First-principles data

LDA gives InNiAuMn [P4̄3m, #215] a net magnetic moment of 0.99 μB per atom.